First-principles data

Crystal, Symmetry, Functional, Result, measured
PrPt6B2, #191, DFT (r2SCAN), atomic volume 16.1 Å^3/atom, -
dilithium imide, #62, DFT-PBE, calculated density 1.41 g/cm3; E_hull (compound itself excluded from the hull) -19 meV per atom; cohesion energy 3.19 eV per atom, "Li2NH (anti-fluorite, Fm-3m): density = 1.48 g/cm³"